Computed values

## SrBiO3 in R3, neutral Li interstitial, 30-atom cell
optB88-vdW results
total magnetization of the cell: 1 μ_B
max. atomic spin moment ms: 0.147 μ_B

## (110) Pd1 Pt4 Ru1 surface in P4/mmm, 3.9-Å-thick slab
optB88-vdW results
computed E_gap: 0.0 eV